We ran r2SCAN+rVV10 on the etch step HBr(g) → Br (on 3 W) + H (on 1 O) (HBr splitting its H-Br bond, starting over W and O) on W(110), with half a layer of O in threefold hollows (2×1) (surface unit cell of 1.13 nm²) and found that its ZPVE correction to the adsorption energy before reaction is 0.03 eV and its reaction ZPE change, ΔZPE_rxn (product minus separated reactants) is 0.15 eV. When a Pt monomer on Ti(0001) is calculated with r2SCAN+rVV10 (remark: this method missed its lab check on barriers), the lowest hopping diffusion barrier is 0.186 eV. We ran r2SCAN+rVV10 on the reaction Ga(CH3)3(g) → Ga(CH3)2* + CH3* (dissociative adsorption; Ga(CH3)2 goes to the As atom and CH3 to the Al atom) at two bonded surface atoms (bare Al and bare As) on clean (110) surface of AlAs (surface cell area 1.36 nm²) and found that its difference in zero-point energy between the product and the separated reactants (product minus reactants) is 0.04 eV. We ran rev-vdW-DF2 on CN adsorbed on Ni-terminated δ-Ni$_2$Si(100) (axes b < a < c) and found that its shortest adsorbate-to-substrate C–Ni bond distance is 1.84 Å, its shortest adsorbate-to-substrate N–Ni bond distance is 1.96 Å and its d(C–N) in the adsorbate is 1.19 Å.